Computed values

## solid-state Sn$_2$F$_4$, molecules joined by long bonds, space group C2/c, 4 formula units per primitive cell
rev-vdW-DF2 results
remark: this method missed its lab check on differences between like compounds; melting and decomposition are ignored; this functional's sublimation energies depend on the pseudopotentials
log10 of the vapor pressure in Pa (25 °C): -13.3
log10 of the vapor pressure in Pa (350 °C): 1.1
log10 of the vapor pressure in Pa (400 °C): 2.1
log10 of the vapor pressure in Pa (450 °C): 2.9
sublimation temperature at a vapor pressure of 1 Torr: 676 K

## the reaction Ru(CH3C(CH2)C(CH2)CH2)(CO)3* → Ru(CO)3* + CH3C(CH2)C(CH2)CH2* on Al-terminated RuAl(100)
r2SCAN+rVV10//rev-vdW-DF2 results
remark: the same calculation in rev-vdW-DF2 missed its lab check
activation barrier from the adsorbed reactant: 0.00 eV